{"formula": "HfO2 (amorphous, 6.7 surface OH per nm²)", "case": "surface Hf atom (bonded to 6 O, and to N of the adsorbate; 3.0 Å below the adsorbate-free surface's top heavy atom) beside reacted Hf(NMe2)4 (turned into C8H25HfN4 (with H from the slab, on Hf and O)), surface concentration Γ = 0.84 nm⁻²", "xc": "r2SCAN+rVV10", "remark": "one small patch, and a learned potential made the glass; other products may be lower", "shortest bond length Hf-O [Å]": 2.05, "longest bond length Hf-O [Å]": 2.22, "bond length Hf-N (to the adsorbate) [Å]": 2.42}